DFT results

We ran r2SCAN meta-GGA on BaHg2F8 [C2, #5] and found that its hole effective mass along the b axis is 13 m₀ and its hole effective mass along c is 44 m₀.

We ran r2SCAN meta-GGA on Hg2Zn2O2(SO4)2·H2O [Pbcm] and found that its average electron effective mass is 0.52 m₀.

We ran r2SCAN meta-GGA on Nb12In3Sb [Pmmm] and found that its ħω_p is 2.97 eV, its rms Fermi velocity ⟨v_F²⟩^(1/2) is 2.06 ×10⁵ m/s, its product of electrical resistivity ρ and carrier mean free path λ is 12.8 ×10⁻¹⁶ Ω m², its minimum plasma energy ħω_p is 2.93 eV, its ħω_p (max) is 3.02 eV and its product of bulk resistivity and mean free path (ρ0λ) along the optimal axis is 12.5 ×10⁻¹⁶ Ω m².

We ran r2SCAN meta-GGA on ZrPd4Zn3 [R-3m, #166] and found that its average volume per atom is 15.1 A^3/atom.

We ran r2SCAN meta-GGA on Ba2PdZn4Ga3 [P-4m2] and found that its mean atoms-in-molecules (AIM) charge on Ba is 1.23 e, its mean atoms-in-molecules (AIM) charge on Pd is -0.70 e, its mean atoms-in-molecules (AIM) charge on Zn is -0.14 e and its mean atoms-in-molecules (AIM) charge on Ga is -0.40 e.

We ran r2SCAN meta-GGA on NiSnGe [F-43m, #216] and found that its bulk modulus B0 is 106 GPa.

When Mn5Ti(PO4)6 [P1, #1] is calculated with r2SCAN+U, the elastic constant C11 is 223 GPa, the elastic constant C12 is 100 GPa, the elastic constant C13 is 93.3 GPa, the elastic constant C22 is 228 GPa, the elastic constant C23 is 86.0 GPa and the elastic constant C33 is 183 GPa.

We ran r2SCAN meta-GGA on Ca3Pt2As4 [C2/m] and found that its formation energy from the elements is -1.04 eV per atom.

We ran r2SCAN meta-GGA on Sr2LaAl9 [R-3m, #166] and found that its unscreened Drude plasma frequency ħω_p is 3.73 eV, its minimum principal-axis bare plasma energy ħω_p,min is 3.37 eV, its lowest plasmon excitation energy is 13.16 eV, its LSPR quality factor −ε′/ε″ (λ = 633 nm) is 0.39, its solar absorptance αs (opaque) is 32 % and its luminous transmittance of a 10 nm thick film is 17 %.

We ran r2SCAN meta-GGA on K2NaV5O14·5H2O [P-1] and found that its mean Bader basin volume V_Bader of K is 20.8 Å^3, its mean Bader basin volume V_Bader of Na is 8.3 Å^3, its mean Bader basin volume V_Bader of V is 6.5 Å^3, its mean Bader basin volume V_Bader of O is 16.2 Å^3 and its mean Bader basin volume V_Bader of H is 2.0 Å^3.

We ran r2SCAN+rVV10 shifted to the HSE06 gap on C26H24CdF2N8O10 [P-1, #2] and found that its RI (long-wavelength limit) is 1.75, its electronic dielectric constant is 3.05, its 589 nm refractive index is 1.79, its birefringence Δn at long wavelengths is 0.362, its optical anisotropy Δn (589 nm) is 0.411 and its Abbe number is 22.

When the 237Np Mössbauer spectrum of BiCdNpO6 [P-31c] is calculated with r2SCAN meta-GGA, the isomer shift (IS) at the Np site relative to NpAl2 is -80 mm/s.

When Sr3ZrSi2O9 [P2_1/c, #14] is calculated with r2SCAN meta-GGA, the K/μ is 1.89, the longitudinal elastic wave velocity (vl) is 6.45 km s⁻¹, the speed of sound (transverse waves) is 3.59 km s⁻¹, the mean sound velocity vm is 4.00 km s⁻¹, the θ_Debye is 490 K and the minimum lattice thermal conductivity is 1.3 W/m·K.

We ran r2SCAN + spin-orbit coupling on C7H12N4O5 [P2_1, #4] and found that its valence-band spin splitting is 0.00 meV and its spin splitting ΔCB is 0.00 meV.

When CsK2CdBr5 [I4/mcm, #140] is calculated with r2SCAN+rVV10, the mean atoms-in-molecules (AIM) charge on Cs is 0.85 e, the mean atoms-in-molecules (AIM) charge on K is 0.85 e, the mean atoms-in-molecules (AIM) charge on Cd is 1.00 e and the mean atoms-in-molecules (AIM) charge on Br is -0.71 e.

We ran r2SCAN meta-GGA on Sr2SmCu2GaO7 [Ima2, #46] (remark: 4f levels left out; 4f moments left out) and found that its pressure coefficient of the band gap dE_g/dP is 2.2 meV/GPa, its computed bandgap volume deformation potential αV is -0.28 eV, its computed direct-gap volume deformation potential aV is -0.55 eV, its d ln μ/d ln V of the magnetic moment μ is 0.18 and its hydrostatic bulk modulus is 126 GPa.